Simulation summary

Task: estimate the r2SCAN+rVV10 result for Ge-doped rock-salt MgO (1 Ge replacing Mg, 1 Mg vacancy, 16 formula units) (lowest arrangement found, stress-free, space group I4/mmm) (remark: not checked against measurements).
Answer: VBM O fraction 0.97, O contribution to the conduction band minimum 0.49, Ge contribution to the conduction band minimum 0.29 and Mg contribution to the conduction band minimum 0.22